According to MACE-MPA-0 (machine-learned potential), CoNi4Al5 [Cmmm] has a bulk modulus B of 174 GPa. According to DFT-PBEsol, Zn substituting for Fe (site 2 of 2) in TaFe2 [P63/mmc] (12.5% Zn) has a density of electronic states g(E) within roughly 0.4 eV on either side of the Fermi level of 1.091 states/eV per atom, a DOS spin polarization near E_F of 3.08 %, a net magnetic moment of the simulation cell (spin only) of 8.175 μB and a largest single-site spin moment (m_max) of 1.354 μB. According to rev-vdW-DF2, the neutral Mo vacancy (VMo) (site 4 of 4) in ordered MoS0.25Se1.75 [P3m1] (relative to the pure elements, supercell of 36 atoms) has a ΔE_f of 5.5 eV. At the MACE-MPA-0 (machine-learned potential) level, CuCoSi2(010) [Pmn21] (thickness t = 5.2 Å) shows a surface energy of 1.6 J/m^2. At the DFT (LDA) level, Pb replacing Sn (PbSn) (6-fold site) in Sn7Zr10 [P-31m] (site fraction 1/14) (remark: doubtful: it includes the strain energy of another functional's geometry) shows a substitution energy of 0.6 eV. According to WC, PtMg2Li(110) [Fm-3m] (thickness t = 4.5 Å) has a density of electronic states g(E) within roughly 0.2 eV on either side of the Fermi level of 0.541 states/eV per atom. At the DFT-PBE level, the (11-20) surface of InAlPSb [P3m1] (8.5 Å film) shows a mean nearest-neighbour distance of 2.513 Å, a slab thickness between the outermost nuclei of 7.712 Å and a minimum atomic pair distance r_min of 2.352 Å. According to DFT-PBE, a sheet of Ga6SeS5 (remark: doubtful) has an electron affinity of 4.0 eV. According to hybrid DFT (HSE06), Sn2SiGe3(010) [Cm] (8.4 Å thick hydrogen-passivated film) has an ionisation energy of 4.9 eV. According to DFT-PBE, ordered Cs0.75Rb0.25Cl [Im-3m] has an electron effective mass m* of 0.40 m₀. At the DFT-PBEsol level, the (11-20) surface of HfTaSi2 [R-3m] (5.5 Å film) shows a work function of 4.4 eV. According to DFT (r2SCAN), ordered Mg0.5Cd0.5S(11-20) [R-3m] (thickness t = 11.4 Å) has a surface energy of 0.8 J/m^2.